Calculated properties

## O* on clean Cu(110), coverage of 0.93 nm⁻²
vdW-DF2 results
d_min(O_ads-Cu_surf): 2.07 Å